Computed values

TaAg2 (P6422) was studied in DFT-PBEsol, where its energy of formation equals 0.51 eV/atom. Within PET-OMat-S (machine-learned potential), Pt6Cu2Zn (Fmmm) is found to have an energy of formation of -0.21 eV/atom. Within WC, cubic Al4AgCo3 (Im-3m) (remark: doubtful: it includes the strain energy of another functional's geometry) is found to have an energy of formation of -0.37 eV/atom. Within PET-OMat-S (machine-learned potential), monoclinic Pd7V5 (C2/m) is found to have an energy of formation of -0.22 eV/atom. Within DFT-r2SCAN, tetragonal PdCoCaGe2 (I-4m2) is found to have an energy of formation of -0.55 eV/atom. Ti2WS2Se4 (P3m1) was studied in r2SCAN+D3(BJ), where its energy of formation equals -1.04 eV/atom. Within DFT-r2SCAN, triclinic C14H26PdO6 (P-1) (remark: doubtful: it includes the strain energy of another functional's geometry) is found to have an energy of formation of -0.38 eV/atom. orthorhombic SnHgS (Cmcm) was studied in DFT (LDA) (remark: doubtful: it includes the strain energy of another functional's geometry), where its energy of formation equals -0.20 eV/atom. NiAg2CuSn2 (Immm) was studied in PET-OMat-S (machine-learned potential), where its energy of formation equals 0.01 eV/atom. Within OFR2, Sc2Se (P-3m1) (remark: doubtful: it includes the strain energy of another functional's geometry) is found to have an energy of formation of -1.06 eV/atom. Within DFT-PBEsol, orthorhombic Zn2HgCdS4 (Ama2) is found to have an energy of formation of -0.59 eV/atom. Within DFT-PBEsol, rhombohedral GeC (R3m) is found to have an energy of formation of 0.37 eV/atom.